DFT-r2SCAN predicts that rhombohedral Ni3AuAs8 (space group R-3, #148) has an interband ε2 (3 eV) of 25 and an interband ε2 (5 eV) of 7.6. DFT-r2SCAN predicts that tetragonal HfTi2Ag (space group P4/mmm, #123) has an interband ε2 (0.5 eV) of 81, an interband ε2 (0.75 eV) of 47, an interband ε2 (1 eV) of 36, an interband ε2 (1.25 eV) of 36, an interband ε2 (1.5 eV) of 40 and an interband ε2 (2 eV) of 24. DFT-r2SCAN predicts that orthorhombic Zr2Cu4Zn5 (space group Fmmm, #69) has an interband ε2 (3 eV) of 11 and an interband ε2 (5 eV) of 8.2. DFT-r2SCAN gives hexagonal Hf2TiAl3 (space group P63/mmc, #194) an interband ε2 (3 eV) of 15 and an interband ε2 (5 eV) of 7.4. DFT-r2SCAN gives tetragonal SrPd4Au8 (space group I4/mmm, #139) an interband ε2 (3 eV) of 11 and an interband ε2 (5 eV) of 4.8. DFT-r2SCAN gives rhombohedral Sc3HfRh4 (space group R-3m, #166) an interband ε2 (0.5 eV) of 51, an interband ε2 (0.75 eV) of 25, an interband ε2 (1 eV) of 21, an interband ε2 (1.25 eV) of 18, an interband ε2 (1.5 eV) of 16 and an interband ε2 (2 eV) of 10. DFT-r2SCAN gives rhombohedral Cs2ScU3O12 (space group R-3m, #166) an interband ε2 (3 eV) of 1.1 and an interband ε2 (5 eV) of 2.4. DFT-r2SCAN gives TiMnCo2 (space group P4/mmm) an interband ε2 (3 eV) of 25 and an interband ε2 (5 eV) of 8.0.